DFT results

According to RPBE ΔSCF on r2SCAN+rVV10 geometries, a surface Cu atom (bonded to 9 Cu, and to Cl of the adsorbate; 0.1 Å above the adsorbate-free surface's top heavy atom) beside intact adsorbed HfCp2Cl2 on adsorbate-free Cu(111) (1.14 nm⁻² coverage) (remark: its lab check passed, but had no case like this) has a core-level Cu 2p3/2 binding energy (from the Fermi level, calibrated to one measured line) of 932.55 eV and a core-level Cu 2p3/2 binding-energy shift (relative to the substrate's own line) of -0.26 eV.